Computed values

formula & symmetry & case & theory & remark & result \\
\hline
Ba6Sr2MgCa3 & Imm2 & -0.75% uniaxial strain along [100] & DFT-PBEsol & - & strain energy E$_{s}$ 0.079 meV atom⁻¹; uniaxial stress σ (positive in tension) -0.075 GPa \\
ordered Si$_{0.5}$Ge$_{0.5}$Cl$_{2}$ & Pmn2$_{1}$ & (100) in-plane biaxial strain of +2% & rVV10 & - & strain energy E$_{s}$ 1.408 meV atom⁻¹; mean in-plane stress (negative in compression) 0.374 GPa \\
Ni$_{8}$Sn intermetallic & I4/mmm & (001) in-plane biaxial strain of -3% & HSE03 & doubtful & strain energy E$_{s}$ 22.73 meV atom⁻¹; mean in-plane stress (negative in compression) -10.69 GPa \\
cesium potassium zinc phosphide Cs$_{2}$K$_{2}$ZnP$_{2}$ & R-3m & (11-20) in-plane biaxial strain of +1.5% & WC & - & strain energy E$_{s}$ 1.805 meV atom⁻¹; mean in-plane stress (negative in compression) 0.498 GPa \\
lanthanum iron aluminum oxide La$_{2}$FeAlO$_{6}$ & I4/m & (001) in-plane biaxial strain of -1.5% & DFT-PBEsol & not the ground state; doubtful: two programs disagree under PBEsol & strain energy E$_{s}$ 5.177 meV atom⁻¹ \\
cesium rubidium aluminum sulfide CsRbAl$_{2}$S$_{4}$ & C2 & uniaxial strain ∥ [010]: -3% & MACE-MPA-0 (machine-learned potential) & - & strain energy E$_{s}$ 1.358 meV atom⁻¹; uniaxial stress σ (positive in tension) -0.469 GPa \\
CaWO4 & P2/c & +0.8% biaxial strain in the (100) plane & PET-MAD-S 1.6 (machine-learned potential) & - & strain energy E$_{s}$ 0.811 meV atom⁻¹; mean in-plane stress (negative in compression) 1.327 GPa \\
vanadium platinum germanide VPtGe & P2$_{1}$/m & (100)-plane biaxial strain: +4.5%, cell clamped out of plane & DFT-PBEsol & doubtful: two programs disagree under PBEsol & strain energy E$_{s}$ 71.42 meV atom⁻¹ \\
ThOsH6 & R-3m & +1% biaxial strain in the (10-10) plane & MACE-MPA-0+D3(BJ) (machine-learned potential) & - & strain energy E$_{s}$ 1.248 meV atom⁻¹; mean in-plane stress (negative in compression) 2.325 GPa \\
strontium zirconium titanium oxide Sr$_{2}$ZrTiO$_{6}$ & C2/m & (001) in-plane biaxial strain of -1.6% & r²SCAN+D3(BJ)-ATM & - & strain energy E$_{s}$ 6.615 meV atom⁻¹; mean in-plane stress (negative in compression) -5.236 GPa \\
KSeO$_{2}$F & P2$_{1}$/m & uniaxial strain ∥ [100]: +0.8% & DFT-r2SCAN & - & strain energy E$_{s}$ 0.148 meV atom⁻¹; uniaxial stress σ (positive in tension) 0.320 GPa \\
potassium zirconium fluoride KZrF$_{5}$ & Immm & (001) in-plane biaxial strain of -1% & DFT-r2SCAN & - & strain energy E$_{s}$ 1.455 meV atom⁻¹; mean in-plane stress (negative in compression) -1.190 GPa \\